First-principles data

| compound | space group | method | remark | result |
|---|---|---|---|---|
| C$_{28}$H$_{32}$ZnO$_9$ | No. 5 | rVV10 | doubtful: the cell isn't fully relaxed | lowest Γ-point phonon frequency excluding acoustic modes (imaginary reported as negative) 28.95 cm⁻¹ |
| Nb$_4$Ge$_2$BC | No. 149 | MACE-MPA-0 (machine-learned potential) | - | lowest Γ-point phonon frequency excluding acoustic modes (imaginary reported as negative) 88.44 cm⁻¹ |
| Ta$_2$WMoCo$_8$ | No. 156 | PBEsol | - | lowest Γ-point phonon frequency excluding acoustic modes (imaginary reported as negative) 49.69 cm⁻¹ |
| ScZrTaO$_6$ | No. 163 | PBEsol | - | lowest Γ-point phonon frequency excluding acoustic modes (imaginary reported as negative) 37.74 cm⁻¹; average high-frequency dielectric constant 5.220; direction-averaged n(0) 2.285; birefringence Δn (n$_e$ − n$_o$) -0.263 |
| UAuC2 | P4/nmm | MACE-MPA-0 (machine-learned potential) | - | lowest Γ-point phonon frequency excluding acoustic modes (imaginary reported as negative) -79.32 cm⁻¹ |
| CoAu3In4 | P-3m1 | PET-OMat-S (machine-learned potential) | - | lowest Γ-point phonon frequency excluding acoustic modes (imaginary reported as negative) 44.28 cm⁻¹ |
| C6H16Cu2N2O12 | P-1 | rVV10 | - | lowest Γ-point phonon frequency excluding acoustic modes (imaginary reported as negative) 46.81 cm⁻¹ |
| Ti$_7$Ni | No. 229 | MEAM (force field) | - | lowest Γ-point phonon frequency excluding acoustic modes (imaginary reported as negative) -70.29 cm⁻¹ |
| Hf$_2$MnCo$_3$ | No. 166 | PET-OMat-S (machine-learned potential) | - | lowest Γ-point phonon frequency excluding acoustic modes (imaginary reported as negative) 110.8 cm⁻¹ |
| Ag4AlSnSb2 | P-4m2 | PET-MAD-S 1.6 (machine-learned potential) | - | lowest Γ-point phonon frequency excluding acoustic modes (imaginary reported as negative) 17.44 cm⁻¹ |
| ordered AlP$_{0.375}$Sb$_{0.625}$ | No. 156 | PET-OMAD-S (machine-learned potential) | - | lowest Γ-point phonon frequency excluding acoustic modes (imaginary reported as negative) 28.46 cm⁻¹ |
| Sc$_3$In$_3$TiSe$_8$ | No. 166 | MACE-MPA-0 (machine-learned potential) | - | lowest Γ-point phonon frequency excluding acoustic modes (imaginary reported as negative) 29.67 cm⁻¹ |